Simulation summary

MgScNi [P$\bar{6}$2m]; r²SCAN; mean atomic volume: 17.5 Å^3/atom
Mg$_{3}$RuPd$_{2}$In$_{2}$Ge [Amm2]; SOGGA; mean atomic volume: 17.2 Å^3/atom
TaMoRu2Ni2Si6 [No. 8]; GGA-PBEsol; mean atomic volume: 14.7 Å^3/atom
Au3In3S3TeSe2 [Cm]; GAM (remark: doubtful: this method may have relaxed the cell to another structure than the given one); mean atomic volume: 31.0 Å^3/atom
Fe3Al [Immm]; PET-OMat-S (machine-learned potential); mean atomic volume: 11.7 Å^3/atom
LaCu2As2 [Fmmm]; GGA-PBEsol; mean atomic volume: 18.1 Å^3/atom
VNbCSn [P$\bar{6}$m2]; r²SCAN; mean atomic volume: 14.6 Å^3/atom
NbCr$_{6}$Sn$_{3}$Ge$_{3}$ [P3m1]; r²SCAN; mean atomic volume: 15.1 Å^3/atom